Q: What does r²SCAN give for a phosphorus-for-nitrogen substitution (site 2 of 2) in trigonal Nb8CN3 (space group P-3m1, #164) (substituted fraction x = 1/12)?
A: The density of states within about 0.4 eV of the Fermi level is 0.431 states/eV per atom.

Task: estimate the r²SCAN result for a neutral lanthanum vacancy (next to 3 Bi and 3 Te) in rhombohedral La8Bi4SbTe3 (space group R-3m, #166) (supercell size: 32 atoms).
Answer: density of states within about 0.4 eV of the Fermi level 0.298 states/eV per atom

Q: What does MS-PBEl give for an indium-for-zinc substitution (next to 3 Hf, 8 Ni and 3 Zn) in trigonal HfNi3Zn2 (space group P-3m1, #164) (substituted fraction x = 1/12)?
A: The density of states within about 0.4 eV of the Fermi level is 0.592 states/eV per atom.

Q: What does WC give for a silver-for-nickel substitution (next to 4 Mn, 4 Ni and 4 Pt) in tetragonal Mn3Co2Pt3Ni4 (space group P4mm, #99) (x_Ag = 25%)?
A: The density of states within about 0.4 eV of the Fermi level is 1.068 states/eV per atom, the spin polarisation near the Fermi level is -14.14 %, the net spin moment of the cell is 16.17 μB and the largest spin moment on one atom is 3.667 μB.

Task: estimate the PBEsol result for a scandium-for-titanium substitution in ThMn12-type Be12Ti (substituted fraction x = 1/4).
Answer: density of states within about 0.4 eV of the Fermi level 0.198 states/eV per atom

Task: estimate the PBEsol result for a neutral Si vacancy (site 3 of 4) in Si4GeSn3 (space group P3m1) (32-atom cell).
Answer: density of states within about 0.4 eV of the Fermi level 0.163 states/eV per atom

Q: What does PBEsol give for a hafnium-for-strontium substitution in trigonal SrAgCu2Sb2 (space group P-3m1, #164) (substituted fraction x = 1/4)?
A: The density of states within about 0.4 eV of the Fermi level is 0.288 states/eV per atom.

Task: estimate the AM05 result for trigonal CoIn8 (space group P31m, #157).
Answer: density of states within about 0.4 eV of the Fermi level 0.518 states/eV per atom

Task: estimate the r²SCAN result for monoclinic Ba2MoW5Se6 (space group Pm, #6) (remark: doubtful).
Answer: density of states within about 0.4 eV of the Fermi level 0.357 states/eV per atom

Q: What does HSE03 give for a neutral hafnium vacancy (next to 4 Ag, 2 Cu and 8 Hf) in tetragonal Hf2AgCu (space group P4mm, #99) (supercell size: 32 atoms)?
A: The density of states within about 0.4 eV of the Fermi level is 0.503 states/eV per atom.

Task: estimate the r²SCAN+SOC result for Se substituting for S (site 1 of 2) in Sc4SiS3 (space group I4/mmm) (1 in 12).
Answer: density of states within about 0.4 eV of the Fermi level 0.367 states/eV per atom

Q: What does optB88-vdW give for a tin-for-aluminum substitution (3-fold site) in hexagonal Ba2Al (space group P-62m, #189) (x_Sn = 11.1%)?
A: The density of states within about 0.4 eV of the Fermi level is 1.095 states/eV per atom.

Task: estimate the HSE03 result for monoclinic VNi2Te3 (space group P21/m, #11).
Answer: density of states within about 0.4 eV of the Fermi level 0.422 states/eV per atom

Q: What does HSE06 give for neutral tin on the ruthenium site in hexagonal Ti3Ru2Sn3 (space group P-62m, #189) (supercell size: 24 atoms)?
A: The density of states within about 0.4 eV of the Fermi level is 0.449 states/eV per atom.

Task: estimate the r²SCAN result for Zn substituting for Pd in CaMgPd2Si2 (space group P-3m1) (1 in 18).
Answer: density of states within about 0.4 eV of the Fermi level 0.389 states/eV per atom

Q: What does r²SCAN+SOC give for tetragonal TaRuRh2 (space group P4/mmm, #123)?
A: The density of states within about 0.4 eV of the Fermi level is 0.732 states/eV per atom.

Q: What does TM give for a tin-for-gallium substitution in monoclinic In2GaSb3 (space group C2/m, #12) (substituted fraction x = 1/4)?
A: The density of states within about 0.4 eV of the Fermi level is 0.379 states/eV per atom.

Task: estimate the HISS result for a neutral As vacancy (site 3 of 3) in La2Ni3AuAs4 (space group P-4m2) (40-atom cell).
Answer: density of states within about 0.4 eV of the Fermi level 0.307 states/eV per atom

Q: What does r²SCAN give for orthorhombic YbNiGa (space group Pnma, #62) (remark: doubtful)?
A: The density of states within about 0.4 eV of the Fermi level is 3.461 states/eV per atom.

Q: What does HSE06 give for a gallium-for-germanium substitution in rhombohedral CuGeAsS (space group R3m, #160) (substituted fraction x = 1/13)?
A: The density of states within about 0.4 eV of the Fermi level is 0.122 states/eV per atom.

Q: What does HSE06 give for a lanthanum-for-strontium substitution (4-fold site) in orthorhombic Sr5Ag3 (space group Fmmm, #69) (substituted fraction x = 1/20)?
A: The density of states within about 0.4 eV of the Fermi level is 0.630 states/eV per atom.

Q: What does PBEsol give for a lead-for-indium substitution (site 2 of 2) in rhombohedral InGaSb2 (space group R3m, #160) (substituted fraction x = 1/8)?
A: The density of states within about 0.4 eV of the Fermi level is 0.138 states/eV per atom.

Q: What does r²SCAN give for a neutral germanium vacancy in tetragonal BaMg2AgGe (space group I4mm, #107) (supercell size: 25 atoms)?
A: The density of states within about 0.4 eV of the Fermi level is 0.446 states/eV per atom.

Q: What does OFR2 give for cubic Fe7Rh (space group Im-3m, #229)?
A: The density of states within about 0.4 eV of the Fermi level is 0.858 states/eV per atom, the spin polarisation near the Fermi level is -8.22 % and the largest spin moment on one atom is 2.677 μB.

Q: What does r²SCAN+D3(BJ) give for cubic Mo3Pd2N (space group P4132, #213)?
A: The density of states within about 0.4 eV of the Fermi level is 0.500 states/eV per atom.

Task: estimate the HSE06 result for a cadmium-for-gallium substitution in orthorhombic Mg6ZnGa (space group Amm2, #38) (substituted fraction x = 1/8).
Answer: density of states within about 0.4 eV of the Fermi level 0.327 states/eV per atom

Q: What does rMS-RPBEl give for a phosphorus-for-carbon substitution (site 5 of 5) in monoclinic Si6C5Ge (space group Pm, #6) (x_P = 10%)?
A: The density of states within about 0.4 eV of the Fermi level is 0.116 states/eV per atom.

Q: What does r²SCAN give for a neutral aluminum vacancy in trigonal Ti2Ru2NiAl (space group P3m1, #156) (supercell size: 36 atoms)?
A: The density of states within about 0.4 eV of the Fermi level is 0.621 states/eV per atom.

Task: estimate the HSE06 result for a neutral titanium vacancy (6-fold site) in tetragonal Ti10PtSb5 (space group I422, #97) (supercell size: 32 atoms).
Answer: density of states within about 0.4 eV of the Fermi level 0.582 states/eV per atom

Q: What does r²SCAN+SOC give for monoclinic BaRh2Si2 (space group P21/c, #14)?
A: The density of states within about 0.4 eV of the Fermi level is 0.310 states/eV per atom.

Task: estimate the WC result for tetragonal TiIrGa5 (space group P4/mmm, #123).
Answer: density of states within about 0.4 eV of the Fermi level 0.474 states/eV per atom

Task: estimate the HSE06 result for tetragonal RuCoCu2 (space group P4/mmm, #123).
Answer: density of states within about 0.4 eV of the Fermi level 0.469 states/eV per atom, spin polarisation near the Fermi level 3.56 % and largest spin moment on one atom 2.174 μB